First-principles data

With r²SCAN+rVV10, we obtain for InLiSeS (space group #164) a K_0 of 31 GPa.
With r²SCAN, we obtain for Ni6Zn2C (space group P4/mmm) a cell volume per atom of 10.6 Å3/atom.